Simulation summary

| Compound | Space group | System | Functional | Remark | Result |
|---|---|---|---|---|---|
| cubic GaP | - | magnesium on the gallium site, ground-state structure at each charge state q | r²SCAN | not checked against measurements | elastic dipole P at charge -1, Fermi level at the valence band maximum, with P_ij = P δ_ij (positive for expansion of the host) 3.8 eV |
| diamond-cubic Ge | Fd-3m, cubic | vanadium interstitial, ground-state structure at each charge state q | DD-r²SCAN | - | elastic dipole P at charge +2, Fermi level at the valence band maximum, with P_ij = P δ_ij (positive for expansion of the host) 6.6 eV |
| Co | Fm-3m | Pt on Co's site | RPBE | this method missed its lab check | principal value of the isotropic elastic dipole tensor, P (positive = expansive) 6.7 eV |
| rock salt TaC | - | ruthenium on the tantalum site | GGA-PBEsol | not checked against measurements | principal value of the isotropic elastic dipole tensor, P (positive = expansive) -3.8 eV |
| zinc blende GaAs | F-43m, cubic | sodium on the gallium site, ground-state structure at each charge state q | HSE | - | elastic dipole P at charge -2, Fermi level at the valence band maximum, with P_ij = P δ_ij (positive for expansion of the host) 6.6 eV |
| zinc-blende ZnS | F-43m | interstitial Na, in the lowest form on its migration path | r²SCAN | not checked against measurements | elastic dipole P at charge +1, Fermi level at the valence band maximum, with P_ij = P δ_ij (positive for expansion of the host) 8.1 eV |
| zinc-blende InP | F-43m | Mo on In's site, in its lowest form at each charge | HSE | the spin is unsure | triply degenerate eigenvalue of the elastic dipole tensor (q = 0, > 0 for dilatation of the crystal) -4.4 eV |
| zinc blende ZnSe | F-43m, cubic | gold on the zinc site, ground-state structure at each charge state q | DD-r²SCAN | not checked against measurements | elastic dipole P at charge -1, Fermi level at the valence band maximum, with P_ij = P δ_ij (positive for expansion of the host) 2.3 eV |
| cubic CaF2 | Fm-3m, cubic | argon interstitial, lowest-energy state along the hop path | GGA-PBEsol | not checked against measurements | triply degenerate eigenvalue of the elastic dipole tensor (q = 0, > 0 for dilatation of the crystal) 11.4 eV |
| cubic ZnTe | - | tin on the zinc site, ground-state structure at each charge state q | r²SCAN | not checked against measurements | elastic dipole P at charge +1, Fermi level at the valence band maximum, with P_ij = P δ_ij (positive for expansion of the host) 8.2 eV |